[PBEsol] calcium monosilicide (CaSi) (No. 63), random distribution of Si on the Ca sublattice, c = 6.2/100 per lattice site, or 12% relative to Ca sites only (remark: many defects may have changed form on relaxing): minimum Ca–Ca nearest-neighbor distance = 3.38 Å, smallest separation between any calcium atom and its nearest silicon neighbour = 2.83 Å, minimum Si–Si nearest-neighbor distance = 2.32 Å
[transition-state theory with Eckart tunneling on r²SCAN-D4//ωB97X-D3(BJ)] reaction of Ta(CH₃O)(CH₃)₃Cl with CH₃OH to form Ta(CH₃O)₂(CH₃)₃ and HCl in the gas phase (remark: the same calculation in ωB97M-V missed its lab check on rates): decadic logarithm of the reaction rate constant in cm³ per molecule per second at 100 °C in the high-pressure limit = -15.4, decadic logarithm of the reaction rate constant in cm³ per molecule per second at 200 °C in the high-pressure limit = -15.2, decadic logarithm of the reaction rate constant in cm³ per molecule per second at 300 °C in the high-pressure limit = -15.0, decadic logarithm of the reaction rate constant in cm³ per molecule per second at 400 °C in the high-pressure limit = -14.9
[harmonic transition-state theory on r²SCAN+rVV10//rev-vdW-DF2] reaction Zr(Cp)* → Zr* + (Cp)* on Al-terminated D023-ZrAl3(110) (remark: the same calculation in rev-vdW-DF2 missed its lab check on barriers): log10 k_fwd (s⁻¹) at 200 °C = -15.6, log10 k_fwd (s⁻¹) at 300 °C = -10.7, log10 k_fwd (s⁻¹) at 400 °C = -7.2, log10(k_rev/s⁻¹) at 300 °C, per site at unit coverages = 7.1
[binary-encounter-Bethe (BEB) theory on G0W0 levels//ωB97X-D3(BJ)] gaseous V(O)Et3, name: triethyloxovanadium (remark: not checked against measurements): total cross section for ionization by electron impact at 10 eV = 0.117 Å², total cross section for ionization by electron impact at 12 eV = 0.819 Å², total cross section for ionization by electron impact at 15 eV = 3.19 Å², total cross section for ionization by electron impact at 20 eV = 8.55 Å², total cross section for ionization by electron impact at 30 eV = 16.3 Å², total cross section for ionization by electron impact at 50 eV = 22.6 Å²
[LAK on r²SCAN geometries] amorphous mixed oxide of indium, gallium and zinc in the atomic proportions 3:1:2, H that isn't a hydroxyl's at an O vacancy holding one H (charge 0; with one electron trapped on metals) (remark: not checked against measurements; a learned potential made the glass; such forms are almost never the stable ones; most sites may ionize in a larger cell): average isotropic ¹H hyperfine coupling constant over 7 sites = 76 MHz, minimum isotropic ¹H hyperfine coupling constant over 7 sites = 21 MHz, isotropic part of the ¹H hyperfine tensor (highest value among 7 sites) = 114 MHz, 1σ spread in A_iso(¹H) across 7 sites = 33 MHz
[r²SCAN] amorphous In-Zn oxide (In:Zn = 1:2), O atom (bonded to 2 In and 2 Zn; to 3 In and 1 Zn without the defect; 2.94 Å from the defect) at an O vacancy (charge +2; the missing O was bonded to 2 In and 2 Zn; nearest metals In at 2.4 Å, In at 2.4 Å, Zn at 2.5 Å, Zn at 2.5 Å and Zn at 2.8 Å) (remark: such values missed their lab check; a learned potential made the glass; includes a lasting rearrangement of the glass): ¹⁷O C_Q = -1.78 MHz, asymmetry parameter of the nuclear quadrupole interaction = 0.33
[r²SCAN molecular dynamics] pristine Ge(100) in the p(2×2) buckled-dimer reconstruction after an uptake of 1.6 O atoms nm⁻², recoil ejection of O from the surface, individual trajectory of oxygen recoiling perpendicularly outward from 0.10 Å below the slab's highest atom, initial kinetic energy 7.325 eV, 2 O–Ge bonds to the surface, 0 K, 1.28 nm² cell: peak restoring force on O = 4.98 eV/Å, displacement of O along the outward surface normal at the maximum restoring force = 0.80 Å, polar angle of the outgoing velocity as the O comes free = 33 °, kinetic energy of O parallel to the surface at the moment of escape = 0.33 eV, E_k(slab) when the O gets clear of the surface = 0.33 eV, max atomic displacement (slab atoms, at the time of O escape) = 0.40 Å
[r²SCAN] hafnium (Hf) (No. 194), interstitial F (Fᵢ) diffusion (remark: not checked against measurements): activation barrier for 3D migration neglecting zero-point vibrational energy = 1.47 eV, E_m (3D diffusion, with ZPE) = 1.47 eV
[r²SCAN+rVV10] a 2-atom Bi cluster on bare CoSi2(111), ending in a Si-Co-Si trilayer, unreacted with the surface (remark: this method missed its lab check): relative energy of the upright or heaped isomer with respect to the flat-lying isomer = 3.16 eV
[r²SCAN ΔSCF on r²SCAN+rVV10 geometries] Si(100)-(2×1) with two Cl atoms per dimer, one at each end, surface Si atom (bonded to 3 Si, and to C of the adsorbate; 1.9 Å below the adsorbate-free surface's top heavy atom) beside reacted AlMeCl2 (split into AlCl3 (with Cl from the slab, with no bond to the surface) and CH3 (on Si)), adsorbed at an areal density of 0.85/nm² (remark: its lab check passed, but had no case like this; other products may be lower): binding energy E_b of the silicon 2p3/2 level with respect to the vacuum level of the surface without adsorbates (calibrated to one measured line) = 105.21 eV, XPS chemical shift of Si 2p3/2 from the substrate component = 0.29 eV, initial-state contribution to the Si 2p3/2 core-level shift relative to the substrate peak = 0.10 eV, final-state component of the Si 2p3/2 CLS (referenced to the substrate line) = 0.19 eV
[r²SCAN] an extra Ge atom in amorphous TaC, relaxed from the largest voids, mean over sites (remark: a learned potential made the glass): net atomic charge of Ge at its resting site from Bader analysis = -0.05 e, QTAIM atomic volume of Ge at the equilibrium position = 16.0 Å³, m_Ge at the local minimum = 0 μ_B, distance from Ge to its nearest neighbor at rest = 2.08 Å
[HSE06 ΔSCF on r²SCAN+rVV10 geometries] non-crystalline SiO₂ carrying 4.1 OH per nm² of surface, surface O atom (bonded to Si, and to W of the adsorbate; 0.5 Å below the adsorbate-free surface's top heavy atom; one of 2 alike) beside the adsorbed product of the step O-H* + O-WCl5* → (O)2WCl4* + HCl (earlier: WCl6 binds at O-H and loses Cl as HCl), adsorbed at an areal density of 0.69/nm² (remark: its lab check passed, but had no case like this; one small patch, and a learned potential made the glass; the surface is metastable, as it has a lower form; the product may have lower forms): binding energy E_b of the oxygen 1s level with respect to the vacuum level of the surface without adsorbates (calibrated to one measured line) = 537.72 eV, XPS chemical shift of O 1s from the substrate component = -0.45 eV
[r²SCAN] 4H-silicon carbide, Fᵢ-Be_Si associate, 4H polytype, charge -1, C1 symmetry, local vibrational mode: the 5th highest of 5, mainly a stretch of C-Be, in a phonon gap (remark: its lab check passed, but had no case like this): harmonic vibrational frequency = 690 1/cm, harmonic wavenumber for ¹²C → ¹³C isotopic substitution at a site 1.87 Å from the Be atom of the defect = 673 1/cm
[r²SCAN+rVV10] α-In₂Se₃-type monolayer of AlInTe₃ (Te-Al-Te-In-Te from the bottom), E(AbCaB) − E(polar, fourfold metal below), AbCaB with sixfold metals and centred middle anion on its own relaxed lattice (remark: not checked against measurements): relative energy with respect to the polar structure = 237.79 meV per 5-atom cell
[r²SCAN with semicore states] amorphous Ga-Zn oxide (Ga:Zn = 5:1), Ga atom (bonded to 4 O at 1.80 to 1.92 Å), defect-free, quenched sample 6 (remark: such values missed their lab check; a learned potential made the glass): ⁷¹Ga quadrupole coupling C_Q (eQV_zz/h) = -30.4 MHz
[r²SCAN+rVV10] self-standing CeO₂(100) film of 6 cationic layers derived from the bulk Fm-3m fluorite structure, ε_∥ = -2% (biaxial), no surface passivation (remark: not checked against measurements): specific surface energy (mean of both faces, relative to the equally strained crystal) = 1.92 J m-2, energy relative to the bulk cubic (fluorite, Fm-3m) phase without strain = 607.6 meV per cation, energy of the equally strained crystal that it was cut from relative to the bulk cubic (fluorite, Fm-3m) phase without strain = 41.9 meV per cation, unsigned vacuum potential jump ΔV_vac between opposite faces = 0.00 eV
[LAK with a full core hole on r²SCAN geometries] amorphous InGaZnO₄ generated with a cooling rate of 3 K/ps, O atom (of those within 4 Å) whose 1s level changes most at an O vacancy (charge +2) (remark: such values missed their lab check; a learned potential made the glass; some sites aren't minima in HSE06; some sites include a lasting rearrangement of the glass): spectral centre of mass of the O K-edge absorption (528 to 548 eV, 1 eV smearing, calibrated using the measured peak of ZnO, maximum among 38 sites) = 539.07 eV, 1σ spread of the O K-edge absorption centroid over 38 sites = 0.30 eV, center of gravity of the O K-edge absorption between 528 and 548 eV, averaged over the 4 sites with 2 In and 2 Ga nearest neighbors (1 eV broadening, calibrated against the experimental ZnO peak) = 538.72 eV, O K-edge NEXAFS centroid position (528 to 548 eV, broadened by 1 eV, energy axis calibrated on the experimental ZnO peak, mean of the 5 absorbing sites with a first coordination shell of 2 In, 1 Ga and 1 Zn) = 538.34 eV, site-averaged O K-edge XANES centroid for O coordinated by 3 In (3 sites, range 528–548 eV, broadening 1 eV, aligned to the experimental ZnO peak) = 538.02 eV, O K-edge NEXAFS centroid position (528 to 548 eV, broadened by 1 eV, energy axis calibrated on the experimental ZnO peak, mean of the 3 absorbing sites with a first coordination shell of 1 In, 2 Ga and 1 Zn) = 538.58 eV
[rev-vdW-DF2] CH3 adsorbed on Si-terminated tetragonal MoSi2(112) precovered with 3.6 (Cp) per nm², 1.65 nm² cell (remark: this method missed its lab check on clean surfaces; the search may have missed a lower arrangement of the layer): adsorption energy (negative values indicate binding) = -2.29 eV
[optB88-vdW//rev-vdW-DF2] conversion of adsorbed HCOOH to adsorbed COOH plus adsorbed hydrogen on Ru(0001) covered beforehand by 1.3 COD per nm², 1.59 nm² cell, cod: 1,5-cyclooctadiene (remark: the same calculation in rev-vdW-DF2 missed its lab check on clean surfaces' barriers; any barrier to entering the layer is left out): transition-state energy relative to the gas-phase reactant = -0.36 eV
[PBEsol (partly with r²SCAN force constants) + T-matrix and Boltzmann transport] wurtzite indium nitride, B_In, charge +1, 1 unpaired electron, off-site B, no free-carrier scattering, 1×10²⁰ cm⁻³, direction-averaged (remark: the same calculation in r2SCAN missed its lab check on dopants that give free carriers; the defect's scattering is probably a little low; leaves out scattering by the defect's spin or reorientation; from a small supercell, whose images affect the defect strongly; the host's gap nearly or wholly closes in this functional; sensitive to a small gap between the defect's levels): reduction in lattice thermal conductivity at room temperature = 63 %, defect-induced thermal resistivity at room temperature = 15 m K/kW
[CCSD(T)//ωB97X-D3(BJ)] the gas-phase protolysis TiI4 + PH3 → Ti(PH2)I3 + HI (remark: the same calculation in ωB97M-V missed its lab check on activation energies; its basis overbinds saddles with such heavy atoms, so the barrier is probably too low): enthalpy barrier at 298 K with respect to the free reactants on the singlet potential energy surface = 147.1 kJ/mol
[LAK on r²SCAN geometries] amorphous oxide of Ga and Zn in the atomic ratio 2:1, O atom (bonded to 1 Ga and 2 Zn; 3.82 Å from the defect) at an O vacancy (charge 0; the missing O was bonded to 3 Ga; nearest metals Ga at 1.6 Å, Ga at 1.7 Å, Zn at 3.4 Å, Zn at 3.4 Å and Ga at 3.5 Å) (remark: such values missed their lab check; a learned potential made the glass; includes a lasting rearrangement of the glass): ¹⁷O C_Q = 5.01 MHz
[binary-encounter-Bethe (BEB) theory on G0W0 levels//ωB97X-D3(BJ)] gaseous GeCl4(NMe3), name: tetrachloro(trimethylamine)germanium (remark: not checked against measurements): total cross section for ionization by electron impact at 100 eV = 27.1 Å², total cross section for ionization by electron impact at 200 eV = 21.0 Å², total cross section for ionization by electron impact at 500 eV = 12.0 Å², total cross section for ionization by electron impact at 1000 eV = 7.23 Å²
[r²SCAN] amorphous oxide of Ga and Zn in the atomic ratio 1:1, O atom (bonded to 3 Ga; 2.95 Å from the defect) at an O vacancy (charge +2; the missing O was bonded to 1 Ga and 2 Zn; nearest metals Zn at 2.5 Å, Zn at 2.5 Å, Ga at 2.8 Å, Ga at 3.1 Å and Ga at 3.4 Å) (remark: not checked against measurements; a learned potential made the glass; includes a lasting rearrangement of the glass; without the cell's charged background, about 0.2 eV higher per unit of positive charge; with the core hole its sign may differ): initial-state O 1s core-level binding energy shift relative to the O average in the defect-free film = 0.49 eV, O 1s BE shift (initial state only, same atom, defective minus pristine) = 0.28 eV